Task: estimate the PBEsol ΔSCF on r2SCAN+rVV10 geometries result for a Pt atom (bonded to 8 C) of intact adsorbed Pt(MeCp)Me3 on amorphous Al2O3 surface at a coverage of 7.2 F atoms per nm² (surface coverage 0.90 nm⁻²) (remark: not checked against measurements; one small patch, and a learned potential made the glass; the surface is metastable, as it has a lower form; less sure for a transition metal in a compound).
Answer: core-level Pt 4f7/2 binding-energy shift (relative to Pt bonded to 8 C in gaseous Pt(MeCp)Me3) 0.76 eV